DFT results

crystal & symmetry & case & method & D(E) averaged from about 0.2 eV below to about 0.2 eV above EF [states/eV per atom] \\
\hline
AgCu2InS4 & I-42m & on the lattice of AgCu2GaS4 & HSE12s & 0.520 \\